Calculated properties

Within DFT-r2SCAN, an additional Cl atom in a-Ta₂N (mean over cells, at the highest saddle of the easiest endless path) (remark: a learned potential made the glass) is found to have a distance from Cl to the nearest host atom of 2.35 Å and a coordination number of Cl of 7.